a single Co adatom on Cu(111) with Sb in a quarter of its top layer | transition-state theory on r2SCAN+rVV10 (remark: not checked against measurements; a lower route may have been missed; the added element's arrangement is assumed; the prefactor is assumed, and may be tenfold off) | exchange rate per path with a surface atom at 25 °C: 0.17 s⁻¹ | exchange rate per path with a surface atom at 100 °C: 74 s⁻¹ | exchange rate per path with a surface atom at 250 °C: 75000 s⁻¹ | exchange rate per path with a surface atom at 400 °C: 3.5e+06 s⁻¹
gas-phase reaction WO₂Cl₂ + (CH₃)₃CNH₂ → WO₂((CH₃)₃CNH)Cl + HCl | CCSD(T)//ωB97X-D3(BJ) (remark: the same calculation in ωB97M-V missed its lab check on transition metals' reaction enthalpies) | ΔrH(298 K): 4.9 kJ/mol
GaN (gallium nitride) in P6₃mc, N primary knock-on atom (PKA), hexagonal wurtzite lattice, struck atom bound to 4 gallium atoms, cell of 192 atoms at 0 K, a single 29.7 eV recoil in the [-0.37 1 -0.63 0.32] direction, 20° from heading straight for a bonded atom, initial line of flight missing the gallium atom 1.8 Å ahead by 0.7 Å | r2SCAN molecular dynamics | number of gallium vacancies remaining: 0.00 | number of nitrogen vacancies remaining: 1 | final N_int + N_off-site + N_antisite: 2 | number of atoms that replaced another atom of the same element: 0.00 | final PKA displacement: 3.4 angstrom
a-In–Ga–Zn–O with cation ratio In:Ga:Zn = 3:1:2, O atom (bonded to 1 Ga and 2 Zn; 3.87 Å from the defect) at interstitial H (charge -1; as a hydroxyl; nearest metals Ga at 2.3 Å, Zn at 2.5 Å, In at 2.6 Å, In at 2.8 Å and Zn at 2.8 Å) | LAK on r2SCAN geometries (remark: such values missed their lab check; a learned potential made the glass; it may ionize in a larger cell; metals trap two of the electrons, and in HSE06 such forms are almost never as stable as charge +1) | ¹⁷O quadrupolar coupling constant C_Q: 3.86 MHz
alpha-quartz silica, Hf dopant on a Si site adjacent to a Sn dopant on a Si site, charge +1, spin 1/2, about C1 symmetry, nucleus: Sn with 4 O at 1.90 to 2.01 Å, part of the defect, 2.01 Å from the atom with the most spin | HSE06 (remark: the isotropic part lacks core polarization) | smallest-magnitude ¹¹⁹Sn A-tensor principal component: 383 MHz | A(¹¹⁹Sn) principal value (middle in magnitude): 390 MHz | largest-magnitude principal value of the ¹¹⁹Sn hyperfine tensor: 426 MHz
single Ag atom adsorbed on a two-monolayer pseudomorphic Ag film on Mo(110) | transition-state theory on PBEsol with r2SCAN+rVV10's prefactor (remark: not checked against measurements; the added element's arrangement is assumed; the prefactor is assumed, and may be tenfold off) | exchange rate per path with a surface atom at 25 °C: 0.0012 s⁻¹ | exchange rate per path with a surface atom at 100 °C: 1.4 s⁻¹ | exchange rate per path with a surface atom at 250 °C: 4300 s⁻¹ | exchange rate per path with a surface atom at 400 °C: 370000 s⁻¹
non-crystalline Ga₂O₃, Ga atom (bonded to 5 O; to 6 O without the defect; 3.64 Å from the defect) at interstitial H (charge -1; as a hydroxyl; nearest metals Ga at 2.5 Å, Ga at 2.6 Å, Ga at 2.9 Å, Ga at 3.2 Å and Ga at 3.2 Å) | r2SCAN (remark: not checked against measurements; a learned potential made the glass; it may ionize in a larger cell; metals trap two of the electrons; without the cell's charged background, about 0.2 eV higher per unit of positive charge; with the core hole its sign may differ) | initial-state Ga 1s core-level binding energy shift relative to the Ga average in the defect-free film: -0.27 eV | initial-state contribution to the Ga 1s binding energy shift, referenced to the same atom with no defect present: -0.20 eV
cyclo[CH2CH2CH2CH2CH] adsorbed on Al/Ru-terminated RuAl(110) | r2SCAN+rVV10//rev-vdW-DF2 (remark: the same calculation in rev-vdW-DF2 missed its lab check; the slab's lower magnetic state isn't used) | reaction energy of formation from gaseous CH₄ and gaseous H₂: 3.51 eV